SCAN gives ordered InP0.5Sb0.5 (#156) (-1% biaxial strain in the (0001) plane) an electronic DOS in a window of about ±0.2 eV centered on the Fermi energy of 0.030 states/eV per atom.